Calculated properties

- trigonal As₂CoNi(11-20) (space group P-3m1, no. 164), 5.4 Å thick film: vdW-DF-C09 electronic density of states near the Fermi level (within about 0.2 eV) 0.804 states/eV per atom
- FeB-type TiSi (space group Pnma), (001) surface, 7.4 Å film: rev-vdW-DF2 electronic density of states near the Fermi level (within about 0.2 eV) 1.055 states/eV per atom
- A15 tantalum metal(001), 8.5 Å thick film: revPBE electronic density of states near the Fermi level (within about 0.2 eV) 1.438 states/eV per atom
- HfTiSi2 (space group P21/m): DFT (PBE) electronic density of states near the Fermi level (within about 0.2 eV) 0.273 states/eV per atom
- D019 WIr3 (space group P63/mmc), (0001) surface, 8.8 Å film: r2SCAN meta-GGA electronic density of states near the Fermi level (within about 0.2 eV) 0.697 states/eV per atom
- Ni2GeSi (space group P21/m), (010) surface, 3.4 Å film: DFT (PBE) electronic density of states near the Fermi level (within about 0.2 eV) 0.633 states/eV per atom
- rhombohedral Al₄CuRu(11-20) (space group R-3m, no. 166), 4.1 Å thick film: vdW-DF2 electronic density of states near the Fermi level (within about 0.2 eV) 0.718 states/eV per atom
- Au (gold), slab model of the (111) surface, approx. thickness 12 Å, Ag instead of the outermost Au: BLYP electronic density of states near the Fermi level (within about 0.2 eV) 0.303 states/eV per atom
- PtTe (space group R-3m), (11-20) surface, 7.9 Å film: AM05 (remark: doubtful: the result may have an error that comes from the set-up or the analysis) electronic density of states near the Fermi level (within about 0.2 eV) 0.550 states/eV per atom
- trigonal CoI₂ (cobalt iodide) (space group P-3m1, no. 164), 2D slab, layer number N = 1: DFT-LDA electronic density of states near the Fermi level (within about 0.2 eV) 1.724 states/eV per atom, spin polarization around the Fermi energy 12.78 %, maximum local spin moment 1.239 μ_B
- cubic RuO₂ (ruthenium(IV) oxide) (space group Pa-3, no. 205), (110) slab, 5.1 Å thick film: DFT (PBEsol) electronic density of states near the Fermi level (within about 0.2 eV) 0.622 states/eV per atom
- tetragonal Al₄CuIr (space group I422, no. 97): DFT-LDA electronic density of states near the Fermi level (within about 0.2 eV) 0.392 states/eV per atom
- dhcp K (space group P63/mmc), (10-10) surface, 8.2 Å film: DFT (PBEsol) electronic density of states near the Fermi level (within about 0.2 eV) 0.916 states/eV per atom
- orthorhombic Mo₃N₂Ti(010) (space group Imm2, no. 44), 6.3 Å thick film: DFT (PBEsol) electronic density of states near the Fermi level (within about 0.2 eV) 0.662 states/eV per atom
- hexagonal N₃TaW₂(11-20) (space group P-6m2, no. 187), 7.3 Å thick film: r2SCAN+SOC electronic density of states near the Fermi level (within about 0.2 eV) 0.401 states/eV per atom
- orthorhombic PbPdSr₄(100) (space group Pmn2₁, no. 31), 5.3 Å thick film: r2SCAN meta-GGA electronic density of states near the Fermi level (within about 0.2 eV) 0.796 states/eV per atom
- 1T-titanium diselenide, 2D slab, 2L: r2SCAN meta-GGA electronic density of states near the Fermi level (within about 0.2 eV) 0.236 states/eV per atom
- CoAl (space group R-3m), (10-10) surface, 3.9 Å film: revPBE electronic density of states near the Fermi level (within about 0.2 eV) 1.007 states/eV per atom, spin polarization around the Fermi energy -46.03 %, maximum local spin moment 1.375 μ_B
- orthorhombic silver difluoride, 2D slab, layer number N = 1: PBE+D3 electronic density of states near the Fermi level (within about 0.2 eV) 0.852 states/eV per atom
- Al₆Co, slab model of the (001) surface, slab thickness of about 13 Å: optB86b-vdW electronic density of states near the Fermi level (within about 0.2 eV) 0.444 states/eV per atom
- rutile MoO2 (space group P42/mnm): DFT-LDA electronic density of states near the Fermi level (within about 0.2 eV) 0.297 states/eV per atom
- Bi (bismuth), slab model of the (11-20) surface, slab thickness of about 12 Å: DFT (PBE) (remark: doubtful) electronic density of states near the Fermi level (within about 0.2 eV) 0.118 states/eV per atom
- NbWO4 (space group Cm): DFT (PBE) electronic density of states near the Fermi level (within about 0.2 eV) 0.334 states/eV per atom
- orthorhombic Ag₃H₄LiPd₂(010) (space group Amm2, no. 38), 9.2 Å thick film: r2SCAN meta-GGA electronic density of states near the Fermi level (within about 0.2 eV) 0.126 states/eV per atom